Simulation summary

At the r2SCAN+rVV10 level, AgHgSI (Pmma, No. 51) shows an average on-site force constant of Ag of 41 N/m, an average on-site force constant of Hg of 114 N/m, an average on-site force constant of S of 143 N/m and an average on-site force constant of I of 43 N/m. According to r2SCAN, CoMn$_2$Ti$_2$S$_8$ (C2/m, No. 12) has an average on-site force constant of Co of 78 N/m, an average on-site force constant of Mn of 142 N/m, an average on-site force constant of Ti of 115 N/m and an average on-site force constant of S of 121 N/m. According to r2SCAN+U, o-YMnO$_3$ has an average on-site force constant of Y of 211 N/m, an average on-site force constant of Mn of 333 N/m and an average on-site force constant of O of 178 N/m. According to r2SCAN, AlSiP$_3$ (Pnma, No. 62) has an average on-site force constant of Al of 120 N/m, an average on-site force constant of Si of 245 N/m and an average on-site force constant of P of 203 N/m. According to r2SCAN, YMgCuP2 (P3m1) has an average on-site force constant of Y of 125 N/m, an average on-site force constant of Mg of 113 N/m, an average on-site force constant of Cu of 51 N/m and an average on-site force constant of P of 145 N/m. At the r2SCAN level, BiMg$_2$ZrO$_6$ (R3, No. 146) shows an average on-site force constant of Bi of 270 N/m, an average on-site force constant of Mg of 157 N/m, an average on-site force constant of Zr of 319 N/m and an average on-site force constant of O of 165 N/m. At the r2SCAN+U level, LuV$_2$O$_6$ (P$\bar{1}$, No. 2) shows an average on-site force constant of Lu of 216 N/m, an average on-site force constant of V of 507 N/m and an average on-site force constant of O of 234 N/m. According to r2SCAN, Ca$_3$YRhO$_6$ (R$\bar{3}$c, No. 167) has an average on-site force constant of Ca of 109 N/m, an average on-site force constant of Y of 302 N/m, an average on-site force constant of Rh of 544 N/m and an average on-site force constant of O of 165 N/m.